CaZn2AsSb(11-20) (P3m1, trigonal), 4.3 Å thick layer | PBEsol | γ_surf: 0.55 J/m²
Mg2B2O5 (P-1, triclinic) | r2SCAN | calculated width of the largest electronic gap close to EF: 5.801 eV | calculated energy gap between occupied and unoccupied states: 5.801 eV
Ga2AlAsSb2 (P3m1, trigonal), Sn dopant on an Al site, 1 in every 4 substituted | MS2 (remark: doubtful: it includes the strain energy of another functional's geometry) | substitutional energy: 1.19 eV
ordered W0.5Mo0.5Se1.5Te0.5 (P3m1, trigonal), neutral Mo antisite on the W site (next to 3 Se and 3 Te), 36-atom cell, μi = μi(pure element) | MACE-MPA-0 (machine-learned potential) (remark: doubtful: it includes the strain energy of another functional's geometry) | defect formation enthalpy ΔHf: -0.42 eV
L12 AuTi3(111), 11.6 Å thick layer | PBEsol | DOS near EF (about ±0.2 eV): 1.575 states/eV per atom
Ga4Al2P3N3 (Pm, monoclinic) | PET-MAD-S 1.6 (machine-learned potential) | V/N: 15.2 Å³/atom
LaYNb2O8 (C2, monoclinic), Ti dopant on a Nb site (site 2 of 2), 1 in every 4 substituted | PBEsol | unit cell dimension a: 7.095 Å | b: 11.17 Å | c lattice constant: 5.068 Å | ⟨dNN⟩ (dopant site, 4-fold coordination): 1.862 Å | relative change in volume per atom: -0.726 %
Al4SiO8 (C2/m, monoclinic), N dopant on an O site (next to 4 Al), N doping level: 6.25% | PBEsol+D3 | net magnetic moment of the simulation cell (spin only): 1 μ_B | maximum spin magnetic moment on a single atom: 0.239 μ_B